Computed values

When the surface step CH<sub>3</sub>C(O)CHC(CH<sub>2</sub>)O* + O* → CH<sub>2</sub>C(O)CHC(CH<sub>2</sub>)O* + OH* on the (111) face of molybdenum is calculated with harmonic transition-state theory on rev-vdW-DF2 (remark: this method missed its lab check on barriers), the log₁₀(k<sub>1</sub>/s⁻¹), forward step, per site with θ = 1 for each adsorbed reactant, T = 200 °C is 6.2, the log₁₀(k<sub>1</sub>/s⁻¹), forward step, per site with θ = 1 for each adsorbed reactant, T = 300 °C is 7.3, the log₁₀(k<sub>1</sub>/s⁻¹), forward step, per site with θ = 1 for each adsorbed reactant, T = 400 °C is 8.1 and the log10(k<sub>rev</sub>/s⁻¹) at 300 °C, per site at unit coverages is 9.0.